Computed values

amorphous InGaZnO4 (cooled at 3 K/ps), O atom (bonded to 1 In, 1 Ga and 1 Zn at 1.79 to 2.15 Å), defect-free, quenched sample 5 / HSE06 on r2SCAN geometries (remark: such values missed their lab check; a learned potential made the glass) / quadrupole coupling C_Q of ¹⁷O: 5.71 MHz